We ran r2SCAN meta-GGA on NbTiC2 (R-3m) and found that its formation energy per atom is -0.8 eV per atom.

When Cs2Tl4SbF9 (Cm) is calculated with r²SCAN+rVV10, the magnetic moment per atom is 0.0 μ_B/atom.

When NiCaAsH (P4/nmm) is calculated with r2SCAN meta-GGA, the magnetic moment per atom is 0.0 μ_B/atom.

We ran DFT (PBE) on Be2ZrH (P-6m2) and found that its crystallographic density D_x is 4.47 g cm⁻³, its energy relative to the most stable decomposition products is 68 meV per atom, its cohesive energy E_c is 4.27 eV per atom and its total density of states (TDOS) at E_F is 0.32 per eV per atom.

When 2H-barium nickel trioxide is calculated with r²SCAN+U, the shear modulus μ is 29 GPa and the Young's modulus E is 80 GPa.

When In2W15Ti3 (P4/mmm) (treated as non-magnetic) is calculated with r2SCAN meta-GGA, the formation energy per atom is -0.1 eV per atom.

When MoV2O6F4 (Fmm2) is calculated with r²SCAN+rVV10, the mean atomic volume is 13 Å³/atom.

When ThYTeBr5 (Pm) is calculated with r²SCAN+rVV10, the crystallographic density D_x is 5.71 g cm⁻³, the energy relative to the most stable decomposition products is 59 meV per atom and the cohesive energy E_c is 4.44 eV per atom.

When Cs2GeI2Cl2 (Fmm2) is calculated with HSEsol, the mean atomic volume is 39 Å³/atom.

We ran r2SCAN meta-GGA on Zr5Ti4Be12Te3 (P-62m) and found that its highest magnetic moment on any atom is 0.54 μB, its J_s is 0.00 T, its magnitude of the spin polarisation P at the Fermi energy is 0.0 % and its energy by which FM order is favored over the best competing order is -13 meV per magnetic atom.

When ThMnGe (P4/nmm) is calculated with r2SCAN meta-GGA, the mean atomic volume is 22 Å³/atom.

When CrFeS3 (C2/m) is calculated with r2SCAN meta-GGA, the highest magnetic moment on any atom is 3.35 μB, the J_s is 0.00 T and the energy by which FM order is favored over the best competing order is -236 meV per magnetic atom.

We ran r²SCAN+rVV10 on Ba3LaAcSb2Se3 (R3m) and found that its computed E_gap is 0.4 eV.

When Al4Mg3Si3N10 (P1) is calculated with r2SCAN meta-GGA, the optical dielectric constant calculated with r2SCAN is 4.16.

When GaBiO3 (Pcca) is calculated with HSE06 hybrid DFT, the computed E_gap is 3.1 eV.

When Tc4LaO12 (Im-3m) is calculated with r2SCAN meta-GGA, the formation energy per atom is -1.9 eV per atom.

We ran r2SCAN meta-GGA on AuCu II and found that its formation energy per atom is -0.1 eV per atom. In the lab, AuCu (phase not stated) shows a formation enthalpy of -4.46 kcal/mol, or -0.0967 eV/atom (298.15 K).

We ran DFT (PBE) on ZnMgTb (P-62m) and found that its shear modulus μ is 22 GPa and its Young's modulus E is 59 GPa.

We ran r2SCAN meta-GGA on Cu15Pd2La2 (C2/m) and found that its crystallographic density D_x is 8.68 g cm⁻³, its energy relative to the most stable decomposition products is 45 meV per atom, its cohesive energy E_c is 4.07 eV per atom and its total density of states (TDOS) at E_F is 0.27 per eV per atom.

We ran r2SCAN meta-GGA on CrMnTlSe3 (Cmcm) and found that its mean atomic volume is 24 Å³/atom.

We ran r2SCAN meta-GGA on Sr2MnWO6 (C2/c) and found that its magnetic moment per atom is 0.0 μ_B/atom.

We ran DD-r²SCANH with spin-orbit coupling on dolomite-type SrSnB2O6 and found that its excess of the smallest direct bandgap over the fundamental bandgap at the DD-r2SCANH level is 0.52 eV.

When Lu2Bi2Hf3S12 (C2/m) is calculated with r²SCAN+rVV10, the formation energy per atom is -1.5 eV per atom.

We ran DFT (PBE) on MnCaLi3N3 (R-3) and found that its formation energy per atom is -0.7 eV per atom.

When GaCdAu (P-62m) is calculated with r2SCAN meta-GGA, the formation energy per atom is -0.2 eV per atom.

When AlIn6Tb (Fm-3m) is calculated with r2SCAN meta-GGA, the formation energy per atom is -0.2 eV per atom.

We ran r²SCAN+rVV10 on Ni2SrF6 (P-31m) and found that its magnetic moment per atom is 0.4 μ_B/atom.

We ran r²SCAN+U on V2LiO5 (Cm) and found that its crystallographic density D_x is 3.51 g cm⁻³ and its energy relative to the most stable decomposition products is 34 meV per atom.

When CaHfN2 (I41/amd) is calculated with HSE06 hybrid DFT, the computed smallest direct band-gap energy E_g,dir is 1.08 eV and the crystallographic density D_x is 7.95 g cm⁻³.

We ran r²SCAN+rVV10 on monolithium phosphate (Pna2_1) and found that its formation energy per atom is -2.0 eV per atom. As measured, it has a formation enthalpy of -1586.6 kJ/mol (298 K).

When BaFe2Al9 (P6/mmm) is calculated with r2SCAN meta-GGA, the crystallographic density D_x is 3.76 g cm⁻³, the energy relative to the most stable decomposition products is -14 meV per atom, the cohesive energy E_c is 3.91 eV per atom and the total density of states (TDOS) at E_F is 0.46 per eV per atom. Measurements on it find a density of 3.64 g/cm³ (single crystal, measured density).

We ran r2SCAN meta-GGA on VMg2F6 (P4_2/mnm) and found that its mean atomic volume is 11 Å³/atom.